Compound & Symmetry & Functional & Result \\
\hline
europium indium phosphide Eu3InP3 & Pnma & r2SCAN+rVV10 & bulk modulus 50 GPa \\
Ti4GaAl intermetallic & P4/mmm & r2SCAN & wavelength (dip in reflectance) 390 nm; reflectance (dip in reflectance) 45 % \\
MgPtAl2 intermetallic & Cmcm & r2SCAN & mean Bader charge (Mg) 1.61 e; mean Bader charge (Pt) -4.19 e; mean Bader charge (Al) 1.29 e \\
AlPSe2S2 & P1 & r2SCAN+rVV10 & elastic constant (C45) -0.1 GPa; elastic constant (C46) -1.0 GPa; elastic constant (C56) 2.3 GPa \\
silver copper plutonium sulfide AgCuPuS3 & P-1 & r2SCAN & site moments (Cu) -0.21 μB; site moments (Pu) 4.26 μB \\
sodium beryllium indium fluoride NaBeInF4 & P21/m & HSE06 & theoretical band gap 3.9 eV \\
GeNb3O6 & P63/mcm & r2SCAN & unscreened plasma energy of free electrons 2.10 eV; least unscreened plasma energy over polarisations 0.30 eV; lowest plasmon 13.62 eV; sunlight absorbed by an opaque piece 74 %; daylight through a 10 nm film 66 %; width of hyperbolic range 0.44 eV \\
copper indium molybdenum oxide CuInMo2O8 & C2/c & r2SCAN & electrons per atom (filled shells, Cu 3d) 9.5; band centre from the valence band top (filled shells, Cu 3d) -1.07 eV; electrons per atom (filled shells, In 5s) 0.5; band centre from the valence band top (filled shells, In 5s) -7.37 eV; electrons per atom (filled shells, In 5p) 0.7; band centre from the valence band top (filled shells, In 5p) -6.01 eV \\